First-principles data

| Compound | Symmetry | Case | Method | Remark | Density of states N(E) averaged over approximately E$_{F}$ ± 0.4 eV [states/eV per atom] |
|---|---|---|---|---|---|
| HfSeTe | P3m1, No. 156 | - | DFT (PBEsol) | - | 0.224 |
| CdMg$_{2}$PI$_{2}$Cl | P4/mmm, No. 123 | neutral Cd-on-P antisite defect (CdP), 28-site supercell | DFT (PBE) | doubtful | 0.243 |
| Pt$_{2}$LaSi$_{2}$ | P4/nmm, No. 129 | - | DFT (PBE) | - | 0.488 |
| GaRhLi$_{2}$ | F$\bar{4}$3m, No. 216 | neutral Li vacancy (VLi) (next to 4 Ga and 4 Li), 32-site supercell | DFT (PBE) | - | 0.332 |